Benchmark for Eu3Al2As4 (C2/c)

Density
- calculated, r2SCAN+rVV10: 5.91 g/cm³
- measured: 5.718 g/cm³ (monoclinic, single crystal, 200 K, from X-ray cell)